First-principles data

[r2SCAN+rVV10 with HSE06 band edges] BeP2(11-1) (C2/c)/SrTe(100) (Fm-3m) junction: VBM of BeP2 relative to SrTe = 0.39 eV, CBM of BeP2 relative to SrTe = -0.26 eV
[dielectric-dependent PBE0] 4H-SiC–a-Al0.9Sc0.1O1.5 interface (remark: a learned potential made the glass): calculated Eg,ins = 7.000 eV